crystal; space group; case; method; remark; result
monoclinic HfO₂; P2₁/c, no. 14; (V_O–V_O) defect complex, charge state -2, at the O site coordinated by 4 Hf at 2.14–2.25 Å; DFT-r2SCAN; "the ground state's spin is unsure; the vacancy's electrons may be shared out unevenly"; "mean Bader charge per atom for 2 Hf atoms lying 1.6 Å from the defect center 1.77 e; mean Bader charge per atom for 2 O atoms lying 2.8 Å from the defect center -1.31 e; mean Bader charge per atom for 2 Hf atoms lying 2.8 Å from the defect center 1.94 e; mean Bader charge per atom for 2 O atoms lying 2.9 Å from the defect center -1.37 e; mean Bader charge per atom for 2 O atoms lying 3.0 Å from the defect center -1.36 e; mean Bader charge per atom for 2 Hf atoms lying 3.3 Å from the defect center 2.40 e"
solid Ru(tfac)2(CO)2; -; molecular crystal, SG P-1, 2 f.u./primitive cell, disordered structure treated as ordered; rev-vdW-DF2; "this method missed its lab check on differences between like compounds; melting and decomposition are ignored; this method overstates metal-organics' vapor pressures, on average over tenfold; this functional's sublimation energies depend on the pseudopotentials"; "log10 of the vapor pressure in Pa at 0 °C -1.3; log10 of the vapor pressure in Pa at 25 °C 0.3; log10 of the vapor pressure in Pa at 50 °C 1.7; log10 of the vapor pressure in Pa at 100 °C 3.8; equilibrium sublimation temperature at p = 1 Torr 333 K"